La2ScAu3Ge4 (P-4m2) by r2SCAN meta-GGA => ε″ (interband, 0.5 eV) 43, ε″ (interband, 0.75 eV) 36, ε″ (interband, 1 eV) 26, ε″ (interband, 1.25 eV) 21, ε″ (interband, 1.5 eV) 23, ε″ (interband, 2 eV) 21
Er3Cu4Si4 (Immm) by r2SCAN meta-GGA => ε″ (interband, 0.5 eV) 38, ε″ (interband, 0.75 eV) 19, ε″ (interband, 1 eV) 16, ε″ (interband, 1.25 eV) 15, ε″ (interband, 1.5 eV) 16, ε″ (interband, 2 eV) 20